amorphous InGaZnO4, Zn atom (with a share of the trapped electrons; neighbours O at 2.02, 2.04 and 2.13 Å; nearest metal In at 2.61 Å; 1.7 Å from the defect) at an O vacancy holding one H (charge -1; as H on metal; the missing O was bonded to 3 In and 1 Zn; nearest metals Zn at 1.7 Å, In at 2.0 Å, In at 2.3 Å, In at 2.3 Å and Zn at 3.0 Å) | LAK ΔSCF on r2SCAN geometries (remark: not checked against measurements; a learned potential made the glass; it may ionize in a larger cell; metals trap two of the electrons, and in HSE06 such forms are almost never as stable as charge +1; without the cell's charged background, about 0.2 eV higher per unit of positive charge) | Zn 2p XPS binding energy shift vs. the mean over Zn atoms in the defect-free film: -0.20 eV